Task: estimate the PBE+U result for ordered FeTa0.5Nb0.5O4 [Imm2, #44].
Answer: formation energy -2.56 eV/atom

Task: estimate the MACE-MPA-0 (machine-learned potential) result for carbon dioxide [R32, #155].
Answer: formation energy -0.96 eV/atom

Task: estimate the WC result for Cs2HgBiF6 [Fm-3m, #225] (remark: doubtful: it includes the strain energy of another functional's geometry).
Answer: formation energy -2.20 eV/atom

Q: What does PBE+D3(BJ) give for CsLuC2O6 [C2/c, #15]?
A: The formation energy is -2.15 eV/atom.

Q: What does PET-OMat-S (machine-learned potential) give for Er2CH2 [I-4m2]?
A: The formation energy is -0.23 eV/atom.

Q: What does PBE give for AuNi3In2 [P-6m2, #187]?
A: The formation energy is -0.11 eV/atom.

Task: estimate the PET-MAD-S 1.6 (machine-learned potential) result for Ti2VCN2 [C2] (C2 order).
Answer: formation energy -1.48 eV/atom

Task: estimate the PET-OMat-S (machine-learned potential) result for V6BiSb [P-6m2, #187].
Answer: formation energy 0.05 eV/atom

Task: estimate the PBE result for LaNiSi [I41md, #109].
Answer: formation energy -0.69 eV/atom

Q: What does PBEsol give for K3SbTe4 [I-43m, #217]?
A: The formation energy is -0.62 eV/atom.

Q: What does PBE+D3(BJ) give for ordered Zr0.25Ti0.75NCl [Cmm2, #35]?
A: The formation energy is -1.67 eV/atom.

Q: What does PBEsol give for Sc2MgO4 [R3m, #160]?
A: The formation energy is -3.30 eV/atom.